- cubic spinel ZnIn2S4: r²SCAN+rVV10 formation energy from the elements -0.84 eV/atom
- LiTlTe (F-43m): r²SCAN+rVV10 formation energy from the elements -0.63 eV/atom